First-principles data

WC-type ZrTe / r²SCAN+rVV10 / computed band gap 0.00 eV
Mg2NiIrO6 (space group R3) / r²SCAN+U / calculated density 6.41 g/cc / formation energy ΔEcp relative to the most competing phases 33 meV atom⁻¹
CaTa2O6 (space group Pnma), neutral V_{Ta} defect, Ta-rich limit / DFT-r2SCAN / E_form 15.58 eV
LaSBr (space group Pbca) / DFT-r2SCAN / E_form -2.45 eV atom⁻¹
calcium ferrite-type NaV2O4 / DFT-r2SCAN / maximum on-site magnetic moment 1.23 Bohr magnetons / saturation magnetization 0.50 T / magnitude of the spin polarisation P at the Fermi energy 100 % / energy advantage of parallel spin alignment over the best alternative arrangement 20 meV per magnetic atom
Ru2B3 (space group P63/mmc), (11-22) surface / DFT-r2SCAN / surface formation energy 2.97 J m⁻²
In3AlO6 (space group Ia-3) / DFT-r2SCAN / volume per atom 11.9 Å^3/atom
Ni2MnGa (space group P4/mmm) / DFT-r2SCAN / maximum on-site magnetic moment 3.64 Bohr magnetons / saturation magnetization 1.14 T / magnitude of the spin polarisation P at the Fermi energy 15 % / energy advantage of parallel spin alignment over the best alternative arrangement 41 meV per magnetic atom [observed: Ni2MnGa (Heusler, Fm-3m): saturation magnetisation 0.603 T (290 K); Ni2MnGa (L2_1, Fm-3m): ordered moment 2.74 μB (for Mn, extrapolated to 0 K, polarised neutron scattering)]